First-principles data

[DFT-PBEsol] InGa2Al (P4/mmm) (remark: doubtful): avg. Fermi velocity vF = 11.35 10⁵ m/s